First-principles data

When monoclinic Sr(XeF2)3(PF6)2 in C2/m, no. 12 is calculated with HSE06, the calculated bandgap energy is 5.02 eV.
We ran r2SCAN on AgAuZn2 in Fm-3m and found that its ε″ (interband, 0.5 eV) is 66, its ε″ (interband, 0.75 eV) is 16, its ε″ (interband, 1 eV) is 5.9, its ε″ (interband, 1.25 eV) is 3.0, its ε″ (interband, 1.5 eV) is 1.7 and its ε″ (interband, 2 eV) is 0.86.
When tetragonal Ni15GaSb4 in P4/mmm, no. 123 is calculated with r2SCAN, the V/N is 12.3 Å³/atom.
We ran r2SCAN on monoclinic Mg6Zn5In in P2/m, no. 10 and found that its 44 component of the elastic stiffness tensor in Voigt notation is 35.4 GPa, its 55 component of the elastic stiffness tensor in Voigt notation is 9.4 GPa, its 66 component of the elastic stiffness tensor in Voigt notation is 35.7 GPa, its 15 component of the elastic stiffness tensor in Voigt notation is -2.1 GPa, its 25 component of the elastic stiffness tensor in Voigt notation is 0.9 GPa and its 35 component of the elastic stiffness tensor in Voigt notation is 0.0 GPa.
We ran r2SCAN on KBiTe2O8 in C2/c and found that its effective mass of electrons at an angle of 5° to the crystallographic c axis is 0.57 mₑ, its electron effective mass m_e* along the b direction is 1.1 mₑ and its CB effective mass m_e* at 5° from the a* direction is 1.4 mₑ.
When ScZr2Ru in P4mm is calculated with r2SCAN, the V/N is 20.4 Å³/atom.
We ran r2SCAN on orthorhombic Ca3Pd in Cmcm, no. 63 and found that its calcium 3d density of states at the Fermi energy per eV per calcium atom is 0.40 and its palladium 4d density of states at the Fermi energy per eV per palladium atom is 0.062.
We ran r2SCAN shifted to the HSE06 gap on LiCa2C3H in P4/mbm and found that its long-wavelength index of refraction is 2.52, its electronic contribution to the dielectric constant is 6.33, its n(589 nm) is 2.83, its Δn(λ → ∞) is 0.342, its birefringence at 589 nm is 0.495 and its threshold energy for direct absorption of 1 per micrometer is 2.37 eV.